First-principles data

Q: What does RPA@r²SCAN give for Cu$_2$Pd$_4$ScY (Cmmm)?
A: The formation energy referenced to the I4/mmm phases of ScPd$_2$Cu and YPd$_2$Cu is 6.255 meV per atom.